Computed values

According to DFT (PBEsol), CsRbPdSi2 [#156] has a formation energy of 0.04 eV per atom.
According to DFT (PBEsol), ScFeC2 [#129] has a formation energy of -0.36 eV per atom.
According to HSE06 hybrid DFT, MgY3Rh3Zn2 [Amm2] (remark: doubtful: it includes the strain energy of another functional's geometry) has a formation energy of -0.82 eV per atom.
At the SevenNet-l3i5 (machine-learned potential) level, Ag8Ni [#139] shows a formation energy of 0.09 eV per atom.
At the r2SCAN meta-GGA level, EuAu3Ga [#107] shows a formation energy of -0.61 eV per atom.
At the rev-vdW-DF2 level, ReOF4 [#15] (remark: doubtful: it includes the strain energy of another functional's geometry) shows a formation energy of -2.04 eV per atom.
At the DFT-LDA level, HfNi2As2 [I4/mmm] shows a formation energy of -0.42 eV per atom.
At the DFT (PBEsol) level, InGeSb [#160] shows a formation energy of 0.07 eV per atom.
According to LAK, Pd2AuCoSn4 [#164] (remark: doubtful: it includes the strain energy of another functional's geometry) has a formation energy of -0.03 eV per atom.
When Ag2CdSnSe4 (orthorhombic, Cmc21) is measured, the formation enthalpy is -300.8 kJ/mol (298 K, EMF). At the SCAN+rVV10 level, Ag2CdSnSe4 [#40] (remark: doubtful: it includes the strain energy of another functional's geometry) shows a formation energy of -0.24 eV per atom.
According to r2SCAN-L, LaPd4Al [#65] has a formation energy of -0.85 eV per atom.
According to DFT (PBEsol), LuSiO [#166] has a formation energy of -2.21 eV per atom.
At the RPA@r2SCAN level, CoAl2 [Fm-3m] shows a formation energy of -0.20 eV per atom.
At the DFT-LDA level, W3VSe8 [#187] (remark: doubtful: it includes the strain energy of another functional's geometry) shows a formation energy of -0.62 eV per atom.
According to SG4, TaWNb2Si4P4 [#107] has a formation energy of -0.71 eV per atom.
According to r2SCAN+D3(BJ), Ga6Te2Se3S [P3m1] has a formation energy of -0.57 eV per atom.
According to HSE06 hybrid DFT, Cs2ThI6 [#225] has a formation energy of -1.68 eV per atom.
According to DFT (PBEsol), CaGa2Te4 [P-42m] has a formation energy of -0.52 eV per atom.
According to DFT-LDA, HfSn3S6Se2 [#156] (remark: doubtful: it includes the strain energy of another functional's geometry) has a formation energy of -0.75 eV per atom.
At the r2SCAN+D3(BJ) level, HfPt2S2Se4 [#156] shows a formation energy of -0.87 eV per atom.
At the DFT-LDA level, CCl3F3Si [C2/m] (remark: doubtful: it includes the strain energy of another functional's geometry) shows a formation energy of -1.57 eV per atom.
According to r2SCAN meta-GGA, Mg2HgZnTe4 [#156] has a formation energy of -0.69 eV per atom.
According to DFT (PBEsol), Co8Ag [I4/mmm] has a formation energy of 0.24 eV per atom.
At the DFT (PBEsol) level, MgZnO2 [#166] shows a formation energy of -2.11 eV per atom.
According to PET-MAD-S 1.6 (machine-learned potential), Ba6CaAu [#139] has a formation energy of -0.06 eV per atom.
According to PET-OMat-S (machine-learned potential), CsRbNiH4 [#119] has a formation energy of -0.18 eV per atom.
Experiment gives LaBr3 (P63/m) a formation enthalpy of -208 kcal/mol (298 K). At the DFT (PBEsol) level, LaBr3 [#194] shows a formation energy of -2.03 eV per atom.
At the DFT (PBEsol) level, CsCuAs [#12] shows a formation energy of -0.26 eV per atom.
At the r2SCAN meta-GGA level, Ga5B2P4Sb3 [#160] shows a formation energy of -0.17 eV per atom.
According to MACE-MPA-0 (machine-learned potential), Mn3FeAl4 [P4/mmm] has a formation energy of -0.31 eV per atom.
At the PET-OMat-S (machine-learned potential) level, In5AlN4P2 [#156] shows a formation energy of -0.05 eV per atom.
At the HSE06 hybrid DFT level, CaPdAl2Ge [I4mm] shows a formation energy of -0.78 eV per atom.